Q: What does PBEsol give for CrFe5Ga2 (I4/mmm, tetragonal)?
A: The mass density is 8.820 g/cm3, the nearest-neighbor distance averaged over all atoms is 2.412 angstrom, the lattice constant a is 3.968 angstrom, the unit-cell parameter c is 11.26 angstrom and the avg. NN distance at the Ga site (14 neighbors) is 2.617 angstrom.

Q: What does LDA give for WRu8 (I4/mmm, tetragonal)?
A: The D(E) averaged from about 0.2 eV below to about 0.2 eV above E_F is 1.062 states/eV per atom.

Q: What does PBEsol give for Au2InGa2 (P63/mmc) (+3% uniaxial strain along [0001])?
A: The D(E) averaged from about 0.2 eV below to about 0.2 eV above E_F is 0.316 states/eV per atom and the uniaxial stress (tension positive) is 3.687 GPa.

Task: estimate the MS2 result for pyrite-type GeN2 (Pa-3, cubic) (remark: doubtful).
Answer: m_h* (harmonic average over directions) 0.501 m_0

Task: estimate the r2SCAN+rVV10 result for Fe2Ru2Pt4Ni5 (Cm, monoclinic) (remark: doubtful: it includes the strain energy of another functional's geometry).
Answer: formation energy per atom -0.03 eV per atom

Q: What does rVV10 give for C15H15N3O2 (P-1, triclinic) (at 4 GPa)?
A: The electron effective mass m* is 1.85 m_0.

Q: What does HSE06 give for monoclinic AlNbO4 (+1.5% uniaxial strain along [010]) (remark: doubtful)?
A: The electron effective mass m* is 1.26 m_0.

Q: What does HSE06 give for hexagonal ZnSe (-0.75% uniaxial strain along [1-100])?
A: The mean lateral strain ε_lat is 0.215 %.

Q: What does optB88-vdW give for Sc4ZrAg (P4/mmm) (+2.4% biaxial strain in the (001) plane)?
A: The D(E) averaged from about 0.2 eV below to about 0.2 eV above E_F is 1.587 states/eV per atom.

Q: What does PET-MAD-S 1.6 (machine-learned potential) give for Mg4Sn2S3Te3 (P3m1, trigonal)?
A: The G_VRH is 30.10 GPa, the polycrystalline Young's modulus (Hill) is 76.25 GPa, the C11 is 89.88 GPa, the C12 is 34.84 GPa, the C13 is 35.71 GPa and the C33 is 98.65 GPa.

Q: What does PBEsol give for V2Os (P-3m1)?
A: The atomic volume is 13.2 A^3/atom.

Task: estimate the LDA (VWN) result for ScMn2P2 (I4/mmm, tetragonal).
Answer: D(E) averaged from about 0.2 eV below to about 0.2 eV above E_F 0.932 states/eV per atom, spin polarisation of the electronic states near the Fermi level -23.09 % and largest on-site spin moment 0.399 μ_B